With r²SCAN+rVV10, we obtain for Cs<sub>3</sub>BaSr<sub>2</sub>Cl<sub>9</sub> (space group P-3m1) a volume of 38 Å³ per atom. Calculations on Y<sub>2</sub>Ru<sub>2</sub>Si<sub>2</sub>C (space group C2/m) with r2SCAN meta-GGA yield a volume of 17 Å³ per atom. Calculations on magnesium gallium selenide (space group P-42m) with r²SCAN+rVV10 yield a volume of 25 Å³ per atom. With r2SCAN meta-GGA, we obtain for Y<sub>3</sub>ScAs<sub>4</sub> (space group P2/c) a volume of 24 Å³ per atom.